* monoclinic YPd₄Pt in C2/m: r2SCAN V/N 16 Å³ per atom